First-principles data

We ran HSE06 on a La–H defect pair (La_{Hf}–Hᵢ) in tetragonal hafnium(IV) silicate (HfSiO₄) (space group No. 141) (charge +1, spin 1/2, about C1 symmetry, nucleus: La with 8 O at 2.24 to 2.50 Å and 1 H at 2.64 Å, part of the defect, 4.79 Å from the atom with the most spin) (remark: the defect's images may have set the spin's place) and found that its net unpaired spin inside the atomic Voronoi polyhedron is 0.004 electrons, its atomic s spin population ρ_s (PAW sphere) is 0.001 electrons and its N_p↑ − N_p↓ in the atom's PAW sphere is 0.003 electrons.